[r2SCAN+rVV10] HfTaSe4 (P2/m): NN Ta–Se separation = 2.60 Å, NN Hf–Se separation = 2.65 Å
[r2SCAN+U] Bi₂NiO₆ (P4₂/mnm): NN Ni–O separation = 2.06 Å, NN Bi–O separation = 2.10 Å
[r²SCAN] magnesium oxide (Fm-3m): NN Mg–O separation = 2.10 Å
[r²SCAN] CrFe₂Rh (I4/mmm): NN Cr–Rh separation = 2.63 Å, shortest Fe–Fe bond length = 2.63 Å
[r2SCAN+rVV10] BaSrPt (P3m1): NN Sr–Pt separation = 3.02 Å, NN Ba–Pt separation = 3.08 Å
[r²SCAN] pentavanadium octasulfide (C2/m): NN V–S separation = 2.30 Å
[r2SCAN+rVV10] C₈H₈O₄Zn (P-1): NN H–C separation = 1.09 Å, NN C–O separation = 1.26 Å, NN Zn–O separation = 1.91 Å
[r²SCAN] Y₃CuGeS₇ (P6₃): NN Ge–S separation = 2.19 Å, NN Cu–S separation = 2.22 Å, NN Y–S separation = 2.74 Å
[r²SCAN] SrIrPtSn₂ (P4/nmm): NN Ir–Sn separation = 2.60 Å, NN Pt–Sn separation = 2.68 Å, NN Sr–Pt separation = 3.45 Å
[r2SCAN+rVV10] ordered WSe₀.₅S₁.₅ (P-6m2): NN W–S separation = 2.41 Å, NN W–Se separation = 2.51 Å
[r²SCAN] YCuSnS₃ (Pnma): NN Cu–S separation = 2.29 Å, NN Y–S separation = 2.68 Å, NN Sn–S separation = 2.95 Å
[r2SCAN+rVV10] CoTa₂Se₆ (P-1): NN Co–Se separation = 2.33 Å, NN Ta–Se separation = 2.59 Å
[r²SCAN] MnCoAs (Pnma): NN Co–As separation = 2.31 Å, NN Mn–As separation = 2.55 Å
[r²SCAN] ordered Hf₀.₂₅Ti₀.₇₅C (Pm-3m): NN Hf–C separation = 2.21 Å, NN Ti–C separation = 2.21 Å
[r2SCAN+rVV10] CoTaS₄ (Pmn2₁): NN Co–S separation = 2.22 Å, NN Ta–S separation = 2.29 Å
[r2SCAN+U] scheelite-type yttrium chromate(V): NN Cr–O separation = 1.71 Å, NN Y–O separation = 2.33 Å
[r²SCAN] Y₃ScO₆ (Ia-3): NN Sc–O separation = 2.17 Å, NN Y–O separation = 2.25 Å
[r²SCAN] kappa-Ga2O3 (Pna21): NN Ga–O separation = 1.82 Å
[r²SCAN] Ag4HgSi2S7 (Cc): NN Si–S separation = 2.09 Å, NN Ag–S separation = 2.48 Å, NN Hg–S separation = 2.49 Å
[r2SCAN+rVV10] BiSiSe3 (R-3): NN Si–Se separation = 2.29 Å, NN Bi–Se separation = 2.97 Å
[r²SCAN] NiAs-type barium oxide: NN Ba–O separation = 2.74 Å
[r2SCAN+U] α-manganese orthogermanate: NN Ge–O separation = 1.74 Å, NN Mn–O separation = 2.13 Å
[r2SCAN+rVV10] Ga2NpF6 (P-3m1): NN Ga–F separation = 2.10 Å, NN Np–F separation = 2.17 Å
[r2SCAN+rVV10] NpS₂Cl₂ (C2/m): shortest S–S bond length = 2.05 Å, NN Np–Cl separation = 2.71 Å
[r²SCAN] Sr₂Cu₃O₅ (Immm): NN Cu–O separation = 1.93 Å, NN Sr–O separation = 2.59 Å
[r2SCAN+rVV10] Tl2(SeO3)3 (P21/c): NN Se–O separation = 1.68 Å, NN Tl–O separation = 2.19 Å
[r²SCAN] CuCo(PO4)2 (P21/m): NN P–O separation = 1.50 Å, NN Cu–O separation = 1.80 Å, NN Co–O separation = 1.91 Å
[r²SCAN] La₂Cu₂O₅ (Pbam): NN Cu–O separation = 1.90 Å, NN La–O separation = 2.44 Å
[r2SCAN+rVV10] Ba₆PdN (C2/m): NN Ba–N separation = 2.76 Å, NN Ba–Pd separation = 3.10 Å
[r²SCAN] Sr₂Ru₇O₁₈ (P-1): NN Ru–O separation = 1.82 Å, NN Sr–O separation = 2.60 Å
[r2SCAN+rVV10] RuBr₂F (Immm): NN Ru–F separation = 1.99 Å, NN Ru–Br separation = 2.49 Å
[r²SCAN] BaTa₄O₆ (P4/mmm): NN Ta–O separation = 2.09 Å, NN Ba–O separation = 2.87 Å